With PBEsol, we obtain for rhombohedral InGaAsSb (R3m) a lattice constant a of 4.316 Å, a cell parameter along the c axis of 21.16 Å, a crystal density of 5.564 g/cc, a mean nearest-neighbour distance of 2.549 Å and an average bond length from Sb to its 4 closest atoms of 2.691 Å.